Compound, System, Method, Remark, Principal ²⁷Al hyperfine value (smallest in size) [MHz], Principal ²⁷Al hyperfine value (middle in size) [MHz], Principal ²⁷Al hyperfine value (largest in size) [MHz]
α-Al2O3, "oxygen divacancy (Va_O–Va_O), charge +1, spin 1/2, about Ci symmetry, nucleus: Al with 5 O at 1.80 to 1.97 Å, 2.92 Å from the atom with the most spin, mean of 2 alike", HSE, the isotropic part lacks core polarization, 21.9, 22.0, 36.4